Calculated properties

* niobium monosulfide (P-6m2, hexagonal): GGA-PBEsol shear modulus 108 GPa, Young's modulus E 275 GPa